tetragonal CrN (space group I4/mmm), -4.5% biaxial strain in the (001) plane, other dimensions held by PBEsol => density of states within about 0.4 eV of the Fermi level 0.762 states/eV per atom, largest spin moment on one atom 1.801 μB, mean in-plane stress, positive in tension -42.66 GPa [experimental value: unstrained CrN (NaCl type): ordered moment = 2.4 μB (for Cr, low temperature, neutron diffraction)]
orthorhombic Ta3CN2 (space group Amm2), -1.5% biaxial strain in the (001) plane by PBE => lattice constant a 2.891 Å, lattice constant b 9.094 Å, lattice constant c 5.280 Å, density 13.94 g/cm³, mean distance to the nearest neighbour 2.092 Å, shortest distance from Ta to its first shell of neighbours 2.041 Å
monoclinic MnCl2 (space group C2/m), -3.6% biaxial strain in the (001) plane by r²SCAN+rVV10 => calculated band gap 2.9 eV
Ta2AsP (space group Imm2), -0.8% biaxial strain in the (100) plane by PBEsol => longest distance from Ta to its first shell of neighbours 2.584 Å, strain normal to the (100) plane 0.702 %
Lu4AlNbO10 (space group Cc), +4.5% biaxial strain in the (001) plane by PBE => volume 15 Å³ per atom
SbWAs3 (space group R-3c) by PBE (remark: doubtful: it includes the strain energy of another functional's geometry) => energy of formation 0.3 eV per atom
tetragonal Sr2TiNbO6 (space group P4/mmm), -1.6% biaxial strain in the (110) plane by MACE-MPA-0 (machine-learned potential) => energy relative to the unstrained cell 6.635 meV/atom, mean in-plane stress, positive in tension -5.268 GPa
hexagonal NaSnP (space group P63mc), +3% biaxial strain in the (10-10) plane, other dimensions held by RPBE => hole mass (harmonic mean over directions) 0.483 m_e, energy relative to the unstrained cell 9.297 meV/atom, mean in-plane stress, positive in tension 1.631 GPa